Formula & System & Method & Remark & ΔE_seg from a substitutional site in bulk NiAl (negative = attractive) [eV] \\
\hline
S substituting for Ni at the Σ9 (221)[1-10] symmetric tilt grain boundary in CsCl-type NiAl & substituting on the most compressed Ni site, one solute atom per 0.74 nm² & r2SCAN & not checked against measurements & -1.13 \\